Li2CoGa (I-4m2) by r²SCAN => formation energy -0.1 eV/atom
Nb2CAs MAX phase (P63/mmc) by r²SCAN => G 131 GPa, Young's modulus E 327 GPa
MnCo4In11 (P2/m) by r²SCAN => bulk modulus B 82 GPa
Y3PS3 (R3c) by r²SCAN => bulk modulus B 72 GPa
Rb3TlO3 (C2/m) by r²SCAN => formation energy -1.2 eV/atom
Li2Au (Fm-3m), (111) slab by PBEsol => surface formation energy 0.4 J/m2
FeZrTe (F-43m) by HSEsol => theoretical VBM–CBM gap 1.8 eV
Be6Al6C3Se5S4 (P-4m2) by r2SCAN, from the elastic constants => longitudinal elastic wave velocity of the polycrystalline aggregate 7.53 km s⁻¹, vt (polycrystal) 4.48 km s⁻¹, elastic Debye temperature 582 K
A15 W3Si, (111) slab by r²SCAN => work function 4.3 eV
Rh3IrO6 (R3) by r²SCAN => magnetic moment 0.0 μ_B/atom
inverse perovskite La3InO, spin-orbit: if heavy by isotropic Eliashberg theory in r2SCAN => isotropic Migdal–Eliashberg critical temperature 0.0 K [measured: superconducting temperature = 10 K (perovskite)]
zuktamrurite (iron diphosphide) by HSE06 => theoretical VBM–CBM gap 1.6 eV [measured: band gap = 0.4 eV (C18)]
Tl2InAlTe4 (P4/nbm), temperature: 300 by r2SCAN+rVV10 => κL,c(300 K) from DFT (r2SCAN) + phonon BTE 0.68 W/mK
skutterudite Co2Ge3Te3 by r2SCAN with the gap of HSE06, with independent particles => extinction coefficient k of the film at 365 nm 3.37, film refractive index at 365 nm 3.78
Mo3AlGe3Si2 (P1) by r²SCAN => bulk modulus B 190 GPa
Ag2InAlTe4 (I-4), (102) surface by r²SCAN => surface formation energy 0.3 J/m2
AlSbSe (Pm) by r2SCAN+rVV10 => volume per atom 29 A^3/atom
NaNiF5 (P212121), wavelength: 193 by HSE06 with independent particles => absorption coefficient α at λ = 193 nm from the HSE06 band structure 66.24 per μm, independent-particle optical dielectric constant from the HSE06 band structure 3.04, Vd (HSE06 bands) 12.6
CuCd2InS4 (I-4), (102) surface by r2SCAN+rVV10 => surface formation energy 0.6 J/m2
ScCuAl4 (P4/mmm) by PBEsol => 300 K nanowire resistivity for a square cross section 8 nm on a side 22.9 μΩ·cm
KNa2Pb3Mg3In3Se12 (P2/m) by r²SCAN => G 28 GPa, Young's modulus E 72 GPa
GeSi2O6 (C2) by r²SCAN => G 38 GPa, Young's modulus E 88 GPa
Mg2AlSbN4 (Pmn21), temperature: 300 by r²SCAN => maximum directional lattice thermal conductivity at 300 K from the Boltzmann transport equation with r2SCAN 61.36 W/mK, Tr(κL)/3 of the isotopically pure material at 300 K (BTE, r2SCAN functional) 58.55 W/mK, Γ_4ph/Γ_total of heat-carrying phonons at 300 K (r2SCAN, BTE) 1.9 %, phonon MFP at 50% of cumulative κL at 300 K from the Boltzmann transport equation with r2SCAN 379.2 nm, r2SCAN-BTE κl ∥ a at 300 K 61.36 W/mK, r2SCAN lattice thermal conductivity κL in the b direction at 300 K from the phonon Boltzmann equation 47.14 W/mK
IrAlSi6 (R-3), gap: HSE06, wavelength: 633, thickness: 500 by r²SCAN => theoretical Kane energy at the minimum direct band gap 0.70 eV
ZrCr2 (I41/amd), (100) slab by r²SCAN => surface formation energy 2.0 J/m2
TaOBr3 (P21/m) by r2SCAN+rVV10 => volume per atom 28 A^3/atom
BaCd4Se2S3 (P-4m2) by HSE06 => theoretical smallest valence-to-conduction band separation at the same k-point 2.18 eV
zirconium selenite (Pa-3), (100) slab by r2SCAN+rVV10 => surface formation energy 0.4 J/m2
Rb2TiAs2 (Ibam) by r2SCAN, of the electrons alone, at long wavelengths => optical birefringence 1.722, n 2.800
ordered Na3Ba0.5Ca1.5NbP4 (P-3m1) by HSE06 => theoretical VBM–CBM gap 1.2 eV
Cd2AuGaTe4 (I-42m) by r2SCAN+rVV10 (remark: with spin-orbit coupling) => signed distance to the hull of all other phases (positive above) 41 meV/atom
orthorhombic vanadium hemicarbide, (221) slab by r²SCAN => surface formation energy 3.3 J/m2